Computed values

formula, space group, case, functional, remark, energy of formation [eV]
MgZn₅Se₃Te₃, "P3m1, #156", "point defect Seᵢ⁰, 36-atom cell, from the pure elements", PBE+D3, doubtful: it includes the strain energy of another functional's geometry, 1.0
HfSeTe, -, "neutral Te vacancy in a sheet, 48-atom cell, from the pure elements", DFT-PBEsol, -, 2.2
ordered Si₂.₅Ge₀.₅N₄, "Pm, #6", "point defect V(Si)⁰ (site 1 of 5), 28-atom cell, from the pure elements", DFT-PBE, doubtful: it includes the strain energy of another functional's geometry, 11.3
Pd₂Si, "P31m, #157", "point defect V(Pd)⁰ (4-fold site), 27-atom cell, Pd-rich", r²SCAN+rVV10, doubtful: it includes the strain energy of another functional's geometry, 1.5
Ag₆InSn, "P4/mmm, #123", "point defect V(Ag)⁰ (next to 8 Ag and 4 In), 32-atom cell, from the pure elements", RPBE, doubtful: it includes the strain energy of another functional's geometry, 0.5
Si₃CGe₂, "Cm, #8", "point defect V(Si)⁰ (next to 1 C), 30-atom cell, from the pure elements", DFT-PBE, doubtful: it includes the strain energy of another functional's geometry, 1.6
ordered MgSn₀.₂₅Ge₀.₂₅Si₀.₅N₂, "P1, #1", "point defect V(Si)⁰ (site 1 of 2), 32-atom cell, from the pure elements", DFT-PBEsol, -, 11.6
WMoTe4, P-6m2, "neutral Mo-on-Te antisite (next to 3 Mo), 24-atom cell, from the pure elements", rev-vdW-DF2, -, 4.2
rock-salt TaC, Fm-3m, "neutral Ta vacancy, 32-atom cell, Ta-rich", DFT-r2SCAN, doubtful, 4.0
Pb2ZrTiO6, Pm, "neutral Ti interstitial, 30-atom cell, from the pure elements", SCAN, doubtful: it includes the strain energy of another functional's geometry, 1.8
ordered Zr₀.₂₅Ti₀.₇₅Si₀.₇₅Ge₀.₂₅, "Pm, #6", "point defect V(Si)⁰ (site 2 of 3), 32-atom cell, from the pure elements", DFT-r2SCAN, doubtful: it includes the strain energy of another functional's geometry, 2.3
Mg₂TiGeO₆, "R3, #146", "point defect V(Ge)⁰, 40-atom cell, from the pure elements", DFT (LDA), -, 11.5